{"formula": "Hf2WMo3N6", "sg": "P3m1", "case": "at 3 GPa", "xc": "r2SCAN meta-GGA", "lattice constant a [Å]": 2.915, "lattice constant c [Å]": 17.14, "density [g/cm³]": 12.02, "mean distance to the nearest neighbour [Å]": 2.198, "shortest distance from W to its first shell of neighbours [Å]": 2.185, "longest distance from W to its first shell of neighbours [Å]": 2.198}
{"formula": "CdMgBr2I2", "sg": "#25", "xc": "PBE+D3(BJ)", "lattice constant a [Å]": 4.225, "lattice constant b [Å]": 4.234, "lattice constant c [Å]": 12.02, "density [g/cm³]": 4.248, "mean distance to the nearest neighbour [Å]": 2.651}